{"formula": "Sr₃CaPtO₆", "sg": "R-3c, #167", "case": "at 300 K", "xc": "r²SCAN", "lattice thermal conductivity [W/(m K)]": 5.6, "isotopically pure lattice thermal conductivity [W/(m K)]": 5.6, "lattice thermal conductivity in 100 nm grains [W/(m K)]": 4.1, "lattice thermal diffusivity [mm²/s]": 2.3, "isochoric heat capacity [MJ/(m³ K)]": 2.40, "heat capacity weighted anharmonic linewidth percent of frequency": 1.5}